Simulation summary

Calculations on ScGa2N3 in Imm2 with PET-OMat-S (machine-learned potential) yield a bulk modulus of 151 GPa.